PBEsol run on Ag2Au6Ca3Sr in F222 (remark: doubtful: the cell and its end members may not have kept one structure) finished: energy of mixing from Sr2Au3Ag and Ca2Au3Ag in the Fmmm structure = 4.582 meV/atom
r2SCAN run on Ag2Au6CaSr3 in F222 (remark: doubtful: the cell and its end members may not have kept one structure) finished: energy of mixing from Sr2Au3Ag and Ca2Au3Ag in the Fmmm structure = 5.310 meV/atom